{"compound": "the aqueous cleavage of the Si-N bond of Si(OH)-NH at a corner of the cage Si4(NH)6, whose other corners bear H (a cluster model of silicon nitride) by H3PO4", "system": "3 further explicit waters, etchant at 1 mol/L, an alternative to the lowest path found, direct path with no adduct", "method": "PBE0-D3(BJ)/SMD//B3LYP-D4", "remark": "this method missed its lab check; ωB97M-V's Si-N barriers are far below those from measured etch rates", "Gibbs energy of activation at 25 °C taken as the largest increase from the reactants or any preceding minimum [kJ mol⁻¹]": 30.5}
{"compound": "organosilicate glass (SiCOH) with 25% of its bridges as Si-CH₂-Si (Si₃₂C₁₆O₄₈H₃₂ model)", "system": "reaction Si-C + HF → Si-F + H-C of one molecule with one Si-C bond, TS geometry, one site chosen for a low TS energy (before reaction: bond length 1.86 Å, Si under attack bound to 2 O and 2 C, departing C bound to 2 H and 2 Si at 105°, 106° and 126° from the bond)", "method": "r²SCAN+rVV10", "remark": "the glass is a bond-switching model", "Bader atomic charge Q of the attacked silicon centre [e]": 3.05, "leaving C Bader charge [e]": -1.35, "Bader effective charge of the F atom originating from the molecule [e]": -0.82, "Bader charge of the transferred hydrogen [e]": 0.37}